{"formula": "Ga vacancy with added 3 H near the interface of pseudomorphic Al0.25Ga0.75N on GaN(0001)", "case": "4.2 Å into the Al0.25Ga0.75N from interface 1, the Ga face, (0001), of GaN against Al0.25Ga0.75N", "xc": "hybrid DFT (HSE06)", "remark": "one site in one model; the defect moves or rebonds away from this site; not checked against measurements", "dissociation energy into 3 free H atoms, Fermi level at the VBM of GaN [eV]": 12.19}